[r2SCAN+U, by a search for non-collinear orders] Mn3WO6 (R-3): net moment with spins free to turn = 0.00 μB per formula unit
[r2SCAN, by a search for non-collinear orders] Sc2Mn3Ir (C2/m): net moment with spins free to turn = 2.34 μB per formula unit